DFT results

titanium tin oxide TiSn₄O₁₀ [P-1, #2] by r2SCAN → bulk modulus B0 212 GPa
rubidium lanthanum tantalum oxide Rb₂La₂Ta₂O₉ [P4/mmm, #123] by r2SCAN → formation enthalpy -3.05 eV per atom
Cu₂InAlSe₃S [P1, #1] by r2SCAN → formation enthalpy -0.69 eV per atom
Mg13Hg4Al12 [I-43m], (110) surface by r2SCAN → work function φ 3.85 eV
Ge₅Te₂S₈ [P-4, #81] by r2SCAN → optical dielectric constant calculated with r2SCAN 3.84
Gd2O3 [P21/m] by BEEF-vdW → crystal density 8.00 g/cm³, energy relative to competing phases 97 meV per atom [measured: Gd2O3 (phase not stated): density = 7.407 g/cm³ (powder, 288 K, printed as relative density)]
cesium zirconium niobium arsenide Cs₃ZrNbAs₄ [P2₁2₁2₁, #19] by r2SCAN → crystal density 4.09 g/cm³, energy relative to competing phases 75 meV per atom, cohesive energy per atom 3.58 eV per atom
palladium silver telluride Pd₁₁Ag₂₄Te [P1, #1] by r2SCAN → net spin moment 0.00 μB/atom